crystal  symmetry  case  theory  remark  result
α-cristobalite SiO2(101) slab bearing 4.9 single silanols (≡Si-OH) per square nanometer of surface  -  band of the bend of OH bonded to Si (mixed with the motion of the slab's own bonds; Si-O stretch of OH bonded to Si; 2 modes per cell) at the reacting site before the step O-H* + GaMe3 → O-GaMe2* + CH4, cell area 1.6 nm²  GGA-PBEsol  such values missed their lab check in r2SCAN+rVV10  mean harmonic wavenumber weighted by IR intensity 991 cm⁻¹
4H-SiC  P63mc  complex formed by a B-on-C substitution and H in an interstitial position, 4H polytype, charge 0, Cs symmetry, local vibrational mode: the 2nd highest of 2, a bend or wag of H across its bond to B  HSE06 at r2SCAN's lattice  -  ω_harm 1556 cm⁻¹
HfO2  Pca21  C on O's site next to interstitial H, charge -1, at a 4-fold site of O, C1 symmetry, local vibrational mode: the highest of 3, mainly a stretch of C-H  RPBE at r2SCAN's lattice  -  ω_harm 2903 cm⁻¹
clean Si(001)-(2×1) surface  -  band of the scissor of GeH2 bonded to Ge (mixed with the scissor of GeH2 bonded to Ge and Si; one mode per cell) at the reacting site after the step Ge2H6(g) → Ge2H5* + H* (at neighbouring atoms of two dimers in one row (bare Si and bare Si)), cell area 2.4 nm²  GGA-PBEsol  the product may have lower forms  harmonic vibrational wavenumber ν̃ 793 cm⁻¹
clean (0001) surface of ruthenium  -  band of the symmetric C-H stretch of CH3 bonded to C (one mode per cell) at the reacting site after the step EtSH → SEt* + H* (EtSH dissociates at a bond to H), cell area 1.0 nm²  r2SCAN+rVV10  such values missed their lab check in r2SCAN+rVV10; the product may have lower forms  harmonic vibrational wavenumber ν̃ 3012 cm⁻¹; band position with Morse anharmonic correction 2883 cm⁻¹; ν̃_harm with H replaced by ²H 2163 cm⁻¹
Ge(100)-2×1 saturated with one OH and one H per dimer (OH groups aligned on one side of the row)  -  band of the O-H stretch of OH bonded to Ge (3 modes per cell) at the reacting site before the step O-H* + MoO2Cl2 → O-MoO2Cl* + HCl, cell area 1.3 nm²  rev-vdW-DF2  -  mean harmonic wavenumber weighted by IR intensity 3622 cm⁻¹
β-Si3N4(0001) surface terminated with 6.0 NH2 and 6.0 NH per nm²  -  band of the antisymmetric deformation of CH3 bonded to O (mixed with the antisymmetric deformation of CH3 bonded to C; 2 modes per cell) at the reacting site after the step N-H* + Hf(MeCp)2Me(OMe) → N-Hf(MeCp)2(OMe)* + CH4, cell area 1.5 nm²  rev-vdW-DF2  such values missed their lab check in r2SCAN+rVV10; the product may have lower forms  mean harmonic wavenumber weighted by IR intensity 1439 cm⁻¹
hydroxylated α-Al2O3(0001) surface with 15.3 bridging OH groups per nm²  -  band of the symmetric Si-C stretch of CH3 bonded to Si (mixed with the skeletal bend at Si bonded to two C, N and O; one mode per cell) at the reacting site after the step O-H* + SiMe2(NMe2)2 → O-SiMe2(NMe2)* + HNMe2, cell area 1.4 nm²  r2SCAN+rVV10  such values missed their lab check in r2SCAN+rVV10; the product may have lower forms  harmonic vibrational wavenumber ν̃ 682 cm⁻¹; ν̃_harm with H replaced by ²H 603 cm⁻¹
gaseous MnOBr2⁻  -  quintet, anion of: dibromooxomanganese  ωB97X-D3(BJ)  -  harmonic wave number ν̃ of vibration 1 of 6 in order of increasing energy 63 cm⁻¹; harmonic wave number ν̃ of vibration 2 of 6 in order of increasing energy 85 cm⁻¹; harmonic wave number ν̃ of vibration 3 of 6 in order of increasing energy 131 cm⁻¹; harmonic wave number ν̃ of vibration 4 of 6 in order of increasing energy 218 cm⁻¹; harmonic wave number ν̃ of vibration 5 of 6 in order of increasing energy 281 cm⁻¹; harmonic wave number ν̃ of vibration 6 of 6 in order of increasing energy 508 cm⁻¹
bare AlN(10-10)  -  band of the Si-N stretch of N bonded to three Al and Si (mixed with the skeletal bend at Al bonded to four N; one mode per cell) at the reacting site after the step SiMe3(NMe2) → SiMe3* + NMe2*, cell area 0.9 nm²  GGA-PBEsol  the product may have lower forms  harmonic vibrational wavenumber ν̃ 771 cm⁻¹
GaN  -  complex formed by a Mg-on-Ga substitution and H in an interstitial position, charge 0, Cs symmetry, local vibrational mode: the 2nd highest of 4, a bend or wag of H across its bond to N  RPBE at r2SCAN's lattice  -  ω_harm 1005 cm⁻¹
gaseous Si(OH)⁻  -  triplet, anion of: hydroxosilicon  ωB97X-D3(BJ)  -  harmonic wave number ν̃ of vibration 1 of 3 in order of increasing energy 671 cm⁻¹; harmonic wave number ν̃ of vibration 2 of 3 in order of increasing energy 786 cm⁻¹; harmonic wave number ν̃ of vibration 3 of 3 in order of increasing energy 3902 cm⁻¹
gaseous As(O)H2⁻  -  singlet, anion of: dihydridooxoarsenic  ωB97X-D3(BJ)  -  harmonic wave number ν̃ of vibration 1 of 6 in order of increasing energy 781 cm⁻¹; harmonic wave number ν̃ of vibration 2 of 6 in order of increasing energy 814 cm⁻¹; harmonic wave number ν̃ of vibration 3 of 6 in order of increasing energy 849 cm⁻¹; harmonic wave number ν̃ of vibration 4 of 6 in order of increasing energy 991 cm⁻¹; harmonic wave number ν̃ of vibration 5 of 6 in order of increasing energy 1862 cm⁻¹; harmonic wave number ν̃ of vibration 6 of 6 in order of increasing energy 1884 cm⁻¹
C  Fd-3m  N on C's site next to interstitial H, charge 0, C3v symmetry, local vibrational mode: the highest of 2, mainly a stretch of C-H  HSE06 at r2SCAN's lattice  -  ω_harm 3402 cm⁻¹
InGaZnO4  P2/m  complex formed by a Li-on-Zn substitution and a N-on-O substitution, Ga and Zn ordered in rows, charge +3, C1 symmetry, local vibrational mode: the 2nd highest of 3 found about its light atoms, an asymmetric O-N-O stretch  r2SCAN meta-GGA  its lab check passed, but had no case like this; further local modes may be missing  ω_harm 854 cm⁻¹; harmonic wavenumber after ¹⁴N → ¹⁵N isotopic substitution at the defect N atom 837 cm⁻¹; harmonic frequency with ⁶Li replacing ⁷Li at the defect's Li site 857 cm⁻¹